First-principles data

Q: What does r²SCAN give for interstitial hydrogen in amorphous tin zinc oxide (Sn:Zn = 1:2) (in charge state -1, bonded as H–O(Sn)2 with O–Sn distances 2.08, 2.13 Å, next O 1.59 Å from H) (remark: a learned potential made the glass; this method's wavenumbers just missed their lab check)?
A: The ν_O-H (harmonic) is 2868 cm-1, the bond length d(O-H) is 1.008 angstrom and the QTAIM charge of H is 0.63 e.

Task: estimate the ωB97X-D3(BJ) result for the product complex of the gas-phase reaction Si(CH3)3(NHSi(CH3)3) + Si(NH2)(OSiH3)3 → Si(CH3)3(NH2) + Si(CH3)3(NHSi(OSiH3)3) (singlet; second reactant: a molecular model of an amino group on oxide; surface modeled: silicon oxynitride).
Answer: entropy change from the isolated reactants at 298 K and 1 bar -195.6 J/(mol K) and q_Hirshfeld (first reactant fragment) 0.06 e

Task: estimate the HISS result for Si on Hf's site in HfSiO4 [I41/amd] (net spin 2 μB at charge +2 and 1 μB at charge +1) (remark: the same atoms are lower as another defect; such values missed their lab check).
Answer: spectral width of the emission at T = 0 K (e⁻ capture, initial q = +2) 0.61 eV

Q: What does r2SCAN molecular dynamics give for one impact of a neutral 35 eV Ar atom on Cu(111) loaded with 9.1 Cl per nm², starting from the bare surface (perpendicular incidence, impact site 0.1 Å from the centre of the largest hollow among the top atoms, path missing Cu (0.5 Å below the top) by 0.09 Å and Cu (2.5 Å below the top) by 1.39 Å, slab temperature 0 K, depth origin at the host's highest atom, increasing downward) (remark: one trajectory, not a mean)?
A: The projectile depth after 38.1 fs is -1.01 angstrom, the projectile depth after 54.5 fs is -1.68 angstrom, the projectile depth after 69.4 fs is -2.32 angstrom, the projectile depth after 84.1 fs is -2.97 angstrom, the projectile depth after 98.6 fs is -3.62 angstrom and the projectile depth after 113.1 fs is -4.27 angstrom.

Task: estimate the HISS result for N-doped amorphous In-Ga-O (one N_O, In:Ga = 1:5) (at an O site with original bond lengths of 1.86 and 1.89 Å (Ga–O) and 2.08 Å (In–O)) (remark: a learned potential made the glass; not checked against measurements, and a related check on crystals missed; a single hole may be bound too weakly; one site in one model).
Answer: (0/−1) level's depth below the conduction band minimum 1.35 eV and acceptor ionization energy (0/−1) 2.90 eV

Q: What does r²SCAN give for Cr replacing Ga (CrGa) in α-Ga₂O₃ (charge-neutral, N↑ − N↓ = 3)?
A: The minimum principal value of the onsite force-constant tensor Φ_ii of the chromium atom is 23.0 eV/Å², the on-site IFC of Cr (intermediate axis) is 24.9 eV/Å² and the largest eigenvalue of the on-site force-constant matrix of Cr is 24.9 eV/Å².

Task: estimate the r²SCAN result for an O vacancy with added 2 F near the interface of SiO2 on Si0.75Ge0.25(001) strained to Si (z = 0.3 Å into Si₀.₇₅Ge₀.₂₅, with z = 0 at interface 1) (remark: one site in one model; one charge is only metastable; includes a wider rearrangement of the stack; the same calculation in HSE06 missed its lab check).
Answer: ε(+2/+1) − E_VBM, Si₀.₇₅Ge₀.₂₅ -0.21 eV, ε(+2/0) − E_VBM, Si₀.₇₅Ge₀.₂₅ -0.95 eV and ε(+1/0) − E_VBM, Si₀.₇₅Ge₀.₂₅ -1.68 eV

Q: What does HISS give for a Si vacancy with added 3 H near the interface of Si4O5N2 on Si(001) (1.0 Å into the Si from interface 1) (remark: one site in one model; one charge is only metastable; includes a wider rearrangement of the stack; its depth differs with its charge; the same calculation in HSE06 missed its lab check)?
A: The thermodynamic transition level ε(+3/+2) relative to the Si valence band maximum is -1.19 eV.

Q: What does DD-PBE0 + transition-state theory with r2SCAN prefactors give for F at an interstitial site in amorphous In-Ga-Zn oxide (In:Ga:Zn = 5:1:3 at. ratio) (mean of the values at the individual sites) (remark: a learned potential made the glass; not checked against measurements; a lower hop is often missed; one hop doesn't show how mobile it is)?
A: The log10 Γ for the lowest-barrier hop of F to another site, Γ in s⁻¹, q = -1, 100 °C is 0.1, the log10 Γ for the lowest-barrier hop of F to another site, Γ in s⁻¹, q = -1, 250 °C is 3.8 and the log10 Γ for the lowest-barrier hop of F to another site, Γ in s⁻¹, q = -1, 400 °C is 5.9.

Task: estimate the RPBE//rev-vdW-DF2 result for the reaction SiHCl3* → SiHCl2* + Cl* on Si-terminated C54-TiSi2(111) precovered with 3.9 (Cp) per nm² (supercell area of 1.82 nm²) (remark: the layer has a lower arrangement that the search missed; the clean surface's cell may differ in width).
Answer: TS energy shift, covered minus clean surface, gas-referenced 2.20 eV

Q: What does RPBE give for Cu substituting for Si at the (011) twin boundary in MnP-type NiSi (1.51 solute atoms per nm²) (remark: not checked against measurements; the solute's site lies off the boundary plane)?
A: The segregation energy relative to the equivalent site in bulk NiSi (negative if bound), most stable site is 0.10 eV.

Q: What does HSE06 on r2SCAN geometries give for BP (F-43m) with Te on 6.25% of the P sites (2.7×10²¹ cm⁻³) (periodic array of neutral dopants, at the undoped r2SCAN lattice, no spin-orbit coupling) (remark: not checked against measurements)?
A: The free electrons per dopant is 1 and the calculated host E_g without dopants is 1.962 eV.

Task: estimate the LAK on r2SCAN geometries result for an O atom (bonded to 4 In; 3.96 Å from the defect) at interstitial H (charge -1; as a hydroxyl; nearest metals In at 2.5 Å, In at 2.5 Å, In at 2.6 Å, In at 2.8 Å and In at 3.2 Å) in a-InGaO (In:Ga = 3:1) (remark: such values missed their lab check; a learned potential made the glass; metals trap two of the electrons, and in HSE06 such forms are almost never as stable as charge +1; includes a lasting rearrangement of the glass).
Answer: ¹⁷O NMR quadrupolar coupling parameter C_Q -2.00 MHz

Task: estimate the r²SCAN result for the H–Y complex (Hᵢ–Y_Ge) in α-quartz GeO₂ [P3₁21] (charge 0, C1 symmetry, local vibrational mode: the highest of 4, mainly a stretch of O-H).
Answer: deuterium isotopic shift Δν in the harmonic approximation (D substituted for the defect H) -933.8 cm-1, harmonic H/D frequency ratio with the defect's H replaced by D 1.373 and ¹⁶O → ¹⁸O isotope shift of the harmonic frequency for an O atom 0.98 Å from the defect H atom -11.4 cm-1

Q: What does HISS give for an In vacancy near the interface of Al2O3 on In-terminated InP(001) (3.5 Å into the InP from interface 1, the upper cation-terminated (001) face of InP against Al2O3, at a site bonded to 4 P, Fermi level at the VBM of InP, against tetragonal In) (remark: one site in one model; the defect moves or rebonds away from this site; a hybrid's energy for a metal is a doubtful reference; not checked against measurements)?
A: The defect formation energy E_f for q = +1 is 1.45 eV and the defect formation energy E_f for q = 0 is 2.89 eV.

Q: What does binary-encounter-Bethe (BEB) theory on G0W0 levels//ωB97X-D3(BJ) give for gaseous SiMe2(OH) (name: hydroxodimethylsilicon) (remark: not checked against measurements)?
A: The electron energy at the ionization cross section maximum is 72 eV.

Q: What does r2SCAN+rVV10 give for La-V co-doped m-HfO₂ (P21/c), 6.25 cat% La and 6.25 cat% V (cell and ions relaxed to zero stress, single Hf₂₈La₂V₂O₆₄ SQS cell)?
A: The mean static dielectric constant at fixed strain is 20.6, the smallest principal value of ε_r^S (static) is 15.9, the intermediate principal static κ at fixed strain is 21.7 and the largest principal static dielectric constant at fixed strain is 24.3.

Task: estimate the optB88-vdW on rev-vdW-DF2 geometries result for an ordered monolayer of the phosphonic acid C18H39O3P (R-PO(OH)2 → RPO3H* + ½ H2, R = octadecyl) on clean iridium (111) surface (grafting density 5.24 molecules/nm², 1 per simulation cell) (remark: not checked against measurements; noisy by about 0.05 eV).
Answer: work function Φ of the uncoated substrate 5.77 eV

Task: estimate the DD-r2SCAN result for Na on Al's site in wurtzite AlN [P63mc] (net spin 3 μB at charge +1 and 2 μB at charge 0) (remark: the spin is unsure; the carrier changes its orbital on the way; such barriers missed their lab check, and real ones can be far lower).
Answer: hole capture barrier from Marcus theory (initial charge state 0) 0.16 eV

Q: What does r2SCAN with semicore states give for the 60 Zn atoms in a-GaZnO (Ga:Zn = 1:5) (quenched structure 3, no defects) (remark: such values missed their lab check; a learned potential made the glass)?
A: The average absolute nuclear quadrupole coupling constant C_Q of ⁶⁷Zn across all sites is 22.5 MHz, the magnitude of the ⁶⁷Zn quadrupole coupling constant C_Q averaged over the 47 atoms with 4 O nearest neighbors is 22.6 MHz and the magnitude of the ⁶⁷Zn quadrupole coupling constant C_Q averaged over the 11 atoms with 5 O nearest neighbors is 17.0 MHz.

Task: estimate the DD-r2SCAN result for the C–C complex (CSi–CSi) in Si (total magnetic moment 1 μB for q = -1 and 0 μB for q = -2) (remark: the pair isn't bound at some charges).
Answer: total mass-weighted distortion ΔQ (-1/-2) 0.88 amu^½ Å and peak atomic displacement for the -1/-2 charge-state pair 0.11 angstrom

Task: estimate the r²SCAN result for Mg replacing Hf (MgHf) in o-HfO₂ [Pca2₁] (total magnetic moment 0 μB for q = 0 and 1 μB for q = -1) (remark: one charge is never the lowest (negative U); this method missed its lab check).
Answer: acceptor ionization energy (0/−1) 0.65 eV and (0/−1) level's depth below the conduction band minimum 4.29 eV

Q: What does r2SCAN-D4/SMD//B3LYP-D4 give for wet-chemical Si-Ge bond oxidation in SiGe (Si(GeH₃)₃-GeH₃ cluster) by aqueous H₂O₂ containing HCl (3 extra explicit H2O, preassociated etchant at 1 mol/L, concerted oxidation) (remark: this method missed its lab check; the change with temperature is unreliable; ωB97M-V's barriers for Ge and SiGe are far above those from measured etch rates)?
A: The log10 of the pseudo-first-order Eyring rate constant per bond in s⁻¹ at 80 °C and 1 mol/L preassociated etchant is -3.2.

Task: estimate the PBEsol on r2SCAN+rVV10 geometries result for an M-phase (P21/c) ZrO₂ (1̄11) film with 6 layers of metal ions and vacuum on both sides (1 Zr of the outermost cation layer replaced by Mg, with 1 O vacancy, per 44 Å² cell, no adsorbates) (remark: the same calculation in r2SCAN+rVV10 missed its lab check).
Answer: Mg segregation energy relative to the central layer of the film, negative for favorable segregation -1.580 eV per Mg